At the DFT (PBEsol) level, a neutral In-on-Ga antisite in InGaAl2O6 (R3) (40-atom cell) shows a mean outward NN displacement Δr around the defect of 0.100 angstrom and a maximum change in position of a host atom of 0.159 angstrom.
At the PBE+D3(BJ) level, the (110) surface of Au (Fm-3m) (13.3 Å film) shows an electronic density of states near the Fermi level (within about 0.2 eV) of 0.278 states/eV per atom.
At the DFT (PBEsol) level, ordered ZnTe$_{0.75}$S$_{0.25}$ (P$\bar{4}$3m) shows a heat of formation of -0.5 eV/atom.
According to DFT (PBEsol), the (110) surface of RbAuO (I4/mmm) (7.0 Å film) has an E$_{vac}$ − E$_{CBM}$ of 1.8 eV.
At the DFT (PBE) level, TaVNb$_{2}$O$_{10}$ (Pm) (remark: doubtful) shows a conduction-band effective mass of 1.67 m₀.
According to PET-OMAD-S (machine-learned potential), a (11$\bar{2}$0)-oriented HfMoN$_{2}$ surface (P$\bar{6}$m2) (8.8 Å thick) has a specific surface energy of 2.3 J/m².
At the DFT (PBE) level, B4P3N (P-43m) shows a heat of formation of -0.3 eV/atom.
At the HSE06@PBE level, a (010)-oriented Li$_{3}$Al$_{2}$GaO$_{6}$ surface (C2/m) (12.8 Å thick) shows an ionization potential of 7.3 eV.
According to DFT (PBE), Ta3Nb (Fm-3m) has an electronic density of states near the Fermi level (within about 0.4 eV) of 1.299 states/eV per atom.
At the PET-OMAD-S (machine-learned potential) level, MgCdAl$_{3}$InS$_{8}$ (R3m) shows a heat of formation of -1.0 eV/atom.
According to r2SCAN meta-GGA, the (010) surface of AlNbO4 (Pbcn) (16.9 Å film) has a specific surface energy of 1.3 J/m².
According to MACE-MPA-0+D3(BJ) (machine-learned potential), Sn$_{4}$SiGe$_{3}$O$_{16}$ (Pmm2) has a Hill shear modulus of 92.67 GPa, a Young's modulus E in the Hill approximation of 240.6 GPa, a frequency of the highest optical mode at Γ in the computed cell of 806.2 cm-1 and a mixing enthalpy with respect to I41md SnGeO$_{4}$ and I41md SnSiO$_{4}$ of 3.182 meV per atom.